- triclinic Si$_2$Te$_2$I [#2]: r2SCAN+D3(BJ) (remark: doubtful: the cells may differ in a second way, such as a distortion that only some of them made, so their differences needn't come from the stated change) calculated min. direct gap 1.944 eV
- monoclinic Fe$_5$Co$_3$Ni$_2$ [#12]: PBEsol cell volume per atom 11.0 Å³ per atom
- tetragonal Tl$_2$SeCl$_2$Br$_4$ [#87], (101) slab, d$_{slab}$ = 11.6 Å: r2SCAN electron affinity (EA) 4.71 eV
- NbWS3Te [Pmm2], Sb substituting for W (10-fold site), 1 in 4: optPBE-vdW DOS within ~0.4 eV of E$_F$ 0.438 states/eV per atom
- monoclinic PdAu$_2$Sn$_2$ [#15], (001) slab, d$_{slab}$ = 13.1 Å: HSE06 calculated band-gap energy 0.00 eV
- monoclinic Y$_6$PAs$_5$ [#12], zirconium incorporated on the yttrium sublattice (ZrY) (site 1 of 2), 1-in-18 replacement: r2SCAN (remark: doubtful) DOS within ~0.4 eV of E$_F$ 0.126 states/eV per atom
- tetragonal BiOBr, neutral bismuth monovacancy (VBi), 24-atom supercell, elemental reference states: SevenNet-0+D3(BJ) (machine-learned potential) formation energy 6.05 eV
- HfZrTiS₆, Cl atom occupying a S lattice site (next to 2 Hf and 1 Zr) in a sheet, 3.33% Cl: TM calculated maximum gap around the Fermi energy 0.885 eV, calculated ε(lowest unoccupied) − ε(highest occupied) 0.103 eV